an added bromine atom in amorphous TiSi (in one cell, at the highest saddle of the easiest endless path, with nearby atoms Ti 2.43, Si 2.53, Ti 2.64, Si 2.68, Ti 2.79, Ti 2.80, Ti 2.82 Å away) was studied in r2SCAN (remark: a learned potential made the glass; no mode is imaginary here, as the unstable one also moves the host), where its frequency of the lowest of three localized Br vibrations with the host held fixed equals 101 1/cm, its Br vibrational frequency (host atoms fixed, middle of three modes) equals 154 1/cm and its vibrational frequency ν_max of Br (highest of 3 modes, fixed host) equals 233 1/cm.